Computed values

* Cu2CdSnSe2S2 in #5: r2SCAN E_f -0.49 eV per atom
* CaZnCoF6 in #163: r2SCAN+U E_f -3.05 eV per atom